With r²SCAN, we obtain for substitutional F on the O site in cuprite (Cu₂O) a nearest-neighbour F–Cu distance, charge state +1 of 1.95 angstrom, a magnitude of the F displacement from its lattice site for defect charge +1 of 0.03 angstrom, a nearest-neighbour F–Cu distance, charge state 0 of 2.11 angstrom, a magnitude of the F displacement from its lattice site for defect charge 0 of 1.59 angstrom, a nearest-neighbour F–Cu distance, charge state -1 of 2.20 angstrom and a magnitude of the F displacement from its lattice site for defect charge -1 of 1.71 angstrom.